According to DD-RSH-CAM, Mn on In's site in In3AlAs4 in P-43m (an ordered alloy) has a nearest-neighbor Mn-As distance (charge state 0) of 2.57 Å, an off-center distance of the Mn dopant, charge state 0 of 0.01 Å, a nearest-neighbor Mn-As distance (charge state -1) of 2.57 Å and an off-center distance of the Mn dopant, charge state -1 of 0.01 Å.

According to HSE06, Mn on Al's site in Al4Sb3As in P-43m (an ordered alloy) has a nearest-neighbor Mn-As distance (charge state 0) of 2.52 Å, an off-center distance of the Mn dopant, charge state 0 of 0.15 Å, a nearest-neighbor Mn-As distance (charge state -1) of 2.55 Å and an off-center distance of the Mn dopant, charge state -1 of 0.10 Å.